Crystal, System, Theory, Remark, Work function with the adsorbate [eV]
"bare, unpassivated NiSi(010) (space group No. 62, Pnma setting, b shortest)", "reacted WOCl4 (split into Cl3OW (on Ni and Si) and Cl (on Si)), 0.89 nm⁻² coverage", r2SCAN on r2SCAN+rVV10 geometries, "the thin slab distorts; the surface is metastable, as it has a lower form; other products may be lower", 5.20
clean Ru(0001), "intact adsorbed SiCl4, 0.99 nm⁻² coverage", r2SCAN on r2SCAN+rVV10 geometries, "at best metastable, as a reacted form is lower", 3.99